crystal & system & functional & WBI(Sn–N_leaving) & q$_{IAO}$(central Sn) [e] & intrinsic atomic orbital (IAO) charge of the departing nitrogen [e] \\
\hline
intermediate in the aqueous cleavage of the Sn-N bond of SnF$_{3}$-NHSn(OH)$_{3}$ (a cluster model of the oxidised surface of a nitride of Sn) by HCl & 3 further explicit waters, etchant at 1 mol/L, its parts already together, a path on which the metal first binds the new group; at this point: with the bond whole and a new group other than water on the metal & ωB97M-V/SMD//B3LYP-D4 & 0.50 & 1.92 & -0.95 \\
the second intermediate in the aqueous cleavage of the Sn-N bond of SnF3-NHSn(OH)3 (a cluster model of the oxidised surface of a nitride of Sn) by H2O2 (keeping its O-O bond) & 3 further explicit waters, etchant at 1 mol/L, a path on which the metal first binds the new group; at this point: with the bond whole and a new group other than water on the metal & ωB97M-V/SMD//B3LYP-D4 & 0.50 & 2.04 & -0.95 \\